At the GGA-PBEsol level, orthorhombic PuZnGa (Imma) shows a density of states within about 0.4 eV of the Fermi level of 1.601 states/eV per atom, a spin polarisation near the Fermi level of 71.75 %, a largest spin moment on one atom of 5.162 μB and an energy of mixing from PuZn2 and PuGa2 in the Fd-3m structure of -32.58 meV/atom.
According to r²SCAN+SOC, NiBiTe (P3m1) has a density of states within about 0.4 eV of the Fermi level of 0.432 states/eV per atom.
According to r²SCAN, the neutral As self-interstitial in hexagonal scandium monoarsenide (ScAs) (P6₃/mmc) (calculated in a cell of 32 atoms) has a density of states within about 0.4 eV of the Fermi level of 0.210 states/eV per atom.
At the GGA-PBEsol level, a neutral S vacancy (site 1 of 3) in monoclinic Ba₂VS₄ (P2₁/m) (calculated in a cell of 28 atoms) shows a density of states within about 0.4 eV of the Fermi level of 0.436 states/eV per atom, a spin polarisation near the Fermi level of 89.98 %, a net spin moment of the cell of 6 μB and a largest spin moment on one atom of 1.716 μB.